## non-crystalline In–Ga–Zn oxide with [In]:[Ga]:[Zn] = 3:2:1, H atom (neighbours Ga at 1.66 Å (which has 3 O), Zn at 1.96 Å (4 O), In at 2.43 Å (5 O); nearest O at 2.54 and 2.58 Å) at an O vacancy holding one H (charge +1; as H on metal; the missing O was bonded to 2 In, 1 Ga and 1 Zn; nearest metals Ga at 1.9 Å, Zn at 2.1 Å, In at 2.3 Å, In at 2.7 Å and In at 3.2 Å)
r²SCAN results
remark: such values missed their lab check, which had only other elements; a learned potential made the glass
NQCC C_Q for ²H: 0.060 MHz
ηQ: 0.30

## Si(100)-(2×1), with one H on each dimer atom, band of the C-C stretch of CH bonded to two C (mixed with the bend of CH bonded to two C; the 2nd highest in wavenumber of 3 such; one mode per cell) at the reacting site after the step Si-H* + CoCp2 → Si-C5H5* + CoH(C5H5), 1.2 nm² cell
rev-vdW-DF2 results
remark: the product may have lower forms
mean internuclear distance r of the bonds taking part in the stretch: 1.376 Å

## CdS (P63mc), wurtzite structure, in tension along [2-1-10], other stresses relaxed
PBEsol results
true stress at 15% elongation: 5.90 GPa
true stress at 17.5% elongation: 6.28 GPa
true stress at 19.1% elongation: 6.27 GPa
true stress at 20% elongation: 6.35 GPa
true stress at 20.3% elongation: 6.32 GPa
true stress at 20.6% elongation: 6.32 GPa

## Sn on In's site with added F near the interface of amorphous HfO2 on amorphous In2O3, 6.6 Å into the amorphous In2O3 from interface 1
HSE06 results
remark: one site in one model; the glass itself may hold the carrier; the passivant doesn't stay bonded at the defect; includes a wider rearrangement of the stack; involves a charge at which the stack's own anions bond to each other; this method missed its lab check
+2/0 trap level above the valence band edge of amorphous In2O3: 1.77 eV

## α-cristobalite SiO2(101) with 4.9 single silanols per nm², band of the bend of OH bonded to Si (the lower in wavenumber of 2 such; 2 modes per cell) at the reacting site before the step O-Ru(C5H5)* + HCOOH → O-Ru(O2CH)* + CpH (earlier: RuCp2 binds at O-H and loses Cp as CpH), 1.6 nm² cell
r2SCAN+rVV10 results
remark: such values missed their lab check in r2SCAN+rVV10
intensity-weighted mean harmonic frequency: 987 cm^-1
harmonic freq. (deuterated, H → D): 766 cm^-1

## amorphous ZnSnO3, reaction Sn-O + NH3 → Sn-NH2 + H-O of one molecule with one Sn-O bond, at one 2.06 Å bond picked as typical, with the attacked Sn bonded to 6 O, and the leaving O to 2 Zn and 2 Sn at angles of 91°, 98° and 104° to the bond
r2SCAN+rVV10 results
remark: barely checked against measurements; a learned potential made the glass; other bonds change too; probably about 0.2 eV too low, to judge by coupled cluster on molecules; the search is unsure in glasses with a metal; includes the molecule's move from another atom, where it may react more easily; the attacked bond doesn't fully break
activation energy Ea from the lowest-energy pre-reaction state at the bond: 0.71 eV

## adsorbed SiHI2 on a CoSi(100) surface terminated by cobalt and silicon and already carrying 2.6 acetylacetonate ligands per square nanometer, 1.56 nm² cell, acac: acetylacetonate
rev-vdW-DF2 results
q_ads (Bader): -0.17 e
work function shift upon adsorption: 0.45 eV
harmonic ν_max of the adsorbate: 2133 cm^-1

## Mo (Im-3m), ordered alloy with niobium at a site fraction x = 1/16 on the molybdenum sublattice, uncharged Mo15Nb ordered cell, symmetry Pm-3m, pulled along [100] under uniaxial stress
RPBE results
remark: not checked against measurements; earlier instabilities weren't tested
ideal tensile strength (ITS, first local maximum in true stress): 27.1 GPa
engineering tensile strain at peak stress: 12.5 %

## amorphous indium gallium oxide with an atomic In:Ga ratio of 2:1, In atom (bonded to 6 O; 3.00 Å from the defect) at an O vacancy holding one H (charge -1; as H on metal; the missing O was bonded to 1 In and 2 Ga; nearest metals Ga at 1.7 Å, Ga at 1.9 Å, In at 1.9 Å, In at 3.2 Å and In at 3.3 Å)
r²SCAN results
remark: such values missed their lab check, which had only other elements; a learned potential made the glass; it may ionize in a larger cell; metals trap two of the electrons, and in HSE06 such forms are almost never as stable as charge +1
¹¹⁵In nuclear quadrupole coupling constant (C_Q): 149 MHz
ηQ: 0.23

## wurtzite GaN (P63mc), Li on Ga's site next to Mn on Ga's site, charge -2, spin 2, about Cs symmetry, nucleus: Mn with 4 N at 1.85 to 2.04 Å, part of the defect and with the most spin
HSE06 results
spin-up minus spin-down electron count in the atom's Voronoi cell: 3.878 electrons
s contribution to the site's PAW-sphere spin magnetisation: 0.023 electrons
l = 1 component of the spin population in the atom's PAW sphere: 0.059 electrons
d contribution to the site's PAW-sphere spin magnetisation: 3.697 electrons

## N dopant on the O site at the 180° (010) domain wall in orthorhombic Pca2_1 HfO2, with the tetragonal pattern kept and the polar layers in register, at -2% biaxial strain across the polar axis, charge -1, defect at (0.25, 0.75, 0.25) of the non-polar parent's cell, 3-fold O site, one defect per 52 Å² of wall, wall moving with oxygen staying in its cation tetrahedron
r2SCAN on r2SCAN+rVV10 geometries results
remark: not checked against measurements
domain-wall motion barrier without the defect, for the same wall area: 0.190 eV

## As_Ga near the interface of pseudomorphic In0.5Ga0.5As on InP(001), 2.3 Å into the In0.5Ga0.5As from interface 1, at a site bonded to 4 As, Fermi level at the VBM of In0.5Ga0.5As, against grey As and α-Ga
r²SCAN results
remark: one site in one model; not checked against measurements
formation energy, charge state +2: 2.03 eV
formation energy, charge state +1: 1.96 eV
formation energy, charge state 0: 2.20 eV

## HCl on Ru/Si-terminated RuSi(110) (CsCl type) with 6.2 P/nm² precoverage, lateral cell area: 0.97 nm²
rev-vdW-DF2 results
q_ads (Bader): -0.05 e
work function shift upon adsorption: 0.17 eV
harmonic ν_max of the adsorbate: 2516 cm^-1

## Al (Fm-3m), randomly placed As atoms on Al sites, 12.0 per 100 lattice sites, atoms at rest, averaged over directions
PBEsol + Kubo-Greenwood results
ρ0: 18.3 μΩ·cm
specific residual resistivity of the defects ρ0/c: 1.5 μΩ cm per % of sites

## dissociative electron attachment to gas-phase MoO2Cl2(OH2) giving MoO2Cl(OH2)⁻ (a weakly bound complex of fragments) + Cl
CCSD(T)//ωB97X-D3(BJ) results
remark: not checked against measurements; some of this molecule's thresholds have a large triples correction; a ground state's spin is unsure
thermodynamic threshold energy at 0 K: 1.70 eV

## gaseous GaCl(OEt), name: chloro(ethoxo)gallium
binary-encounter-Bethe (BEB) theory on G0W0 levels//ωB97X-D3(BJ) results
remark: this method missed its lab check
maximum total ionisation cross section by electron impact: 13.9 Å²